Computed values

Formula & Case & Functional & Remark & Reactant-state energy relative to the separated neutral dangling bond, H$_2$ gas molecule and hole at the top of the In$_{0.5}$Ga$_{0.5}$As valence band [eV] & Transition state energy (E$_{TS}$) with respect to the isolated neutral DB, gaseous H$_2$ and a hole at the In$_{0.5}$Ga$_{0.5}$As valence band edge [eV] & Final-state energy relative to the isolated neutral dangling bond, gas-phase H$_2$ and a hole at the In$_{0.5}$Ga$_{0.5}$As VBM [eV] \\
\hline
Ga DB (As_2O back-bonded) near Al$_2$O$_3$/In$_{0.5}$Ga$_{0.5}$As(001) with cation termination & 0.5 Å into the In0.5Ga0.5As from interface 1, the upper cation-terminated (001) face of In0.5Ga0.5As against Al2O3, total charge +1, reaction: Ga-H + H on an anion → bare Ga + H2 & HISS & one path at one site in one model; not checked against measurements & -1.75 & -0.84 & -1.00 \\